DFT results

Crystal & Space group & Case & Functional & Remark & Result \\
\hline
AlZrMg & - & (101̄0) thin film, about 14 Å thick (on the ordered crystal's own axes), with In for the outermost Al & HSE & doubtful: the average over energy may be far from the value at the Fermi level itself, and can even change the other way & density of states within about 0.2 eV of the Fermi level 0.581 states/eV per atom \\
Y2Cu2O5 & C2/m & (100) surface, 11.5 Å film & DFT-LDA & - & density of states within about 0.2 eV of the Fermi level 0.312 states/eV per atom \\
Hf₂CSb(112̄0) & No. 166 & 8.5 Å film & GGA-PBEsol & - & density of states within about 0.2 eV of the Fermi level 0.553 states/eV per atom \\
PtCo(112̄0) & No. 160 & 6.7 Å film & r²SCAN & - & density of states within about 0.2 eV of the Fermi level 0.873 states/eV per atom; spin polarisation near the Fermi level -42.35 %; largest spin moment on one atom 2.241 μB \\
Sc5AsSe5 & C2/m & (100) surface, 5.7 Å film & N12 & - & density of states within about 0.2 eV of the Fermi level 0.485 states/eV per atom \\
Sr2Pt3Zn6 & - & (10-10) film, about 13 Å thick (on the ordered crystal's own axes), with Ag for the outermost Pt & r²SCAN & - & density of states within about 0.2 eV of the Fermi level 0.394 states/eV per atom \\
Mg7Sn & I4/mmm & (100) surface, 4.5 Å film & optB88-vdW & doubtful & density of states within about 0.2 eV of the Fermi level 0.726 states/eV per atom \\
Cr₃W₂V(110) & No. 123 & 8.4 Å film & vdW-DF-cx & - & density of states within about 0.2 eV of the Fermi level 0.913 states/eV per atom \\
NiPdLaSb₂ & No. 129 & - & DFT-LDA & - & density of states within about 0.2 eV of the Fermi level 0.414 states/eV per atom \\
ZrIrPtZn & I-4m2 & (100) surface, 10.2 Å film & GGA-PBEsol & - & density of states within about 0.2 eV of the Fermi level 0.600 states/eV per atom \\
ZnAuHf₄C₂(112̄0) & No. 187 & 8.1 Å film & HSE12s & - & density of states within about 0.2 eV of the Fermi level 0.459 states/eV per atom \\
Mg3Ga & P-6m2 & (11-20) surface, 4.8 Å film & r²SCAN & - & density of states within about 0.2 eV of the Fermi level 0.379 states/eV per atom \\